{"compound": "β-Bi2Ti4O11", "method": "HSE06", "remark": "without LO-TO splitting", "highest optical phonon frequency at Γ [1/cm]": 918}
{"compound": "Tc2Al", "space_group": "I4/mmm, #139", "method": "r2SCAN", "ρ_calc [g/cm3]": 8.87, "energy above the convex hull of competing phases [meV atom⁻¹]": -112, "cohesive energy per atom [eV/atom]": 5.83, "N(EF) [per eV per atom]": 0.57, "measured": "density 8.895 g/cm³ (X-ray)"}
{"compound": "MnFe6Co5", "space_group": "Cmmm, #65", "system": "dilute-limit Ti incorporation", "method": "r2SCAN", "solution energy of Ti [eV]": -0.74, "Ti solution enthalpy at saturation [eV]": -0.17, "volume change per Ti solute atom [Å³]": 2.1}
{"compound": "PdIn2", "space_group": "Fm-3m, #225", "system": "(211) slab", "method": "r²SCAN+rVV10", "surface energy per unit area [J/m^2]": 1.15}
{"compound": "LiMg2Ag2", "space_group": "Cmcm", "method": "r2SCAN", "net magnetic moment μ [μ_B/atom]": 0.00}
{"compound": "Ba3Ag2S4", "space_group": "C2/m", "method": "r2SCAN", "net magnetic moment μ [μ_B/atom]": 0.00}
{"compound": "Mn5Ge", "space_group": "P2_1/m, #11", "system": "(010) slab, slab: large", "method": "RPBE", "remark": "relaxed again to a volume 11% smaller than its try's", "H adsorption energy (RPBE) [eV]": -0.63, "Cl adsorption energy (RPBE) [eV]": -1.60, "RPBE adsorption energy of H relative to that of Cl [eV]": 0.97}
{"compound": "SrPb3S4", "space_group": "Pm-3m", "method": "HSE06", "E_form [eV/atom]": -1.02}